Crystal & Space group & Case & Functional & Remark & Result \\
\hline
In$_{3}$Al$_{3}$NP$_{5}$ & No. 156 & under uniaxial strain of +1.5% in the [1$\bar{1}$00] direction, other dimensions fixed & r²SCAN & - & strain-induced change in total energy 2.142 meV per atom; σ$_{uniaxial}$ (tensile > 0) 2.155 GPa \\
BaPdAgCd & No. 160 & cell parameters taken from BaPdAgIn & GGA-PBEsol & - & room-temperature resistivity 18.0 uOhm cm \\
NiYSe & Amm2 & - & GGA-PBEsol & - & bulk modulus B 116 GPa \\
WNiCu$_{2}$ & No. 99 & - & GGA-PBEsol & without LO-TO splitting & highest optical phonon frequency at Γ 269 cm-1 \\